DFT results

formula, space group, case, method, remark, CQ(¹⁷O) [MHz]
monoclinic HfO2, P21/c, "interstitial Ag, charge 0, spin 1/2, about C1 symmetry, nucleus: O with 3 Hf at 2.03 to 2.15 Å, 2.56 Å from the atom with the most spin", r2SCAN on HSE06 geometries, "this charge is never the stable one; the sign means little, as η is near 1", 0.65